First-principles data

regular C-C bond with added 2 H near the interface of SiO2 on the polar faces of 4H-SiC (model 4), 1.1 Å deep in 4H-SiC, interface 1, Si-face (0001) 4H-SiC/SiO<sub>2</sub> by HISS (remark: one site in one model; one charge is only metastable; the defect moves or rebonds away from this site; the same calculation in HSE06 missed its lab check) -> thermodynamic transition level ε(0/-1) relative to the 4H-SiC valence band maximum 4.86 eV, thermodynamic transition level ε(0/-2) relative to the 4H-SiC valence band maximum 3.97 eV